Calculated properties

compound  symmetry  system  theory  theoretical energy band gap [eV]  measured
hexagonal Gd2O3  P-3m1  (11-20) surface, 3.7 Å film  HISS  4.36  bulk Gd2O3 (Ia-3): band gap 5.3 eV (approximate)
MgLaPdAg  R3m  (11-20) facet, 7.0 Å slab  hybrid DFT (HSE06)  0.00  -
LiNbO₂  R3m  (11-20) facet, 5.8 Å slab  PBEsol+DMFT  0.36  -
AlSiTe  R-3m  2D form, 1 ML  HISS+SOC  2.34  -
In₂AlF₆  C2/m  (0 1 0) facet, 10.8 Å slab  hybrid DFT (HSE06)  0.00  -
Cs₂Se  -  (010) slab, around 10 Å in thickness  HSEsol  2.30  -
ScNiAl₂  Cmcm  (0 0 1) facet, 16.6 Å slab  DFT (r2SCAN)  0.00  -
CaAuAs  P-6m2  (11-20) facet, 10.8 Å slab  rev-vdW-DF2  0.00  -
BaCu₂S₂  Pnma  (0 0 1) facet, 10.2 Å slab  hybrid DFT (HSE06)  1.53  bulk BaCu2S2 (α, Pnma): band gap 2.3 eV
Sr₆RhSb₂  -  (10-10) slab, ≈8-Å-thick layer with the outermost Sr substituted by Ca, indices in the ordered crystal's lattice basis  HISS+SOC  0.00  -
Ta₆W₅Mo  Immm  (0 1 0) facet, 6.8 Å slab  hybrid DFT (HSE06)  0.00  -
MgZnSi2O6  C2/c  (001) surface, 9.9 Å film  HISS  5.19  -
HgZn2Te3  I-4m2  (100) surface, 4.4 Å film  hybrid DFT (HSE06)  2.43  -
TaRh  -  (001) slab, ~11 Å thick ({0001} of the parent hexagonal lattice)  hybrid DFT (HSE06)  0.00  -
Y₃C  R-3m  (11-20) facet, 7.1 Å slab  hybrid DFT (HSE06)  0.00  -
Ca₄PBr₅  C2/m  (0 1 0) facet, 6.2 Å slab  MGGAC  1.86  -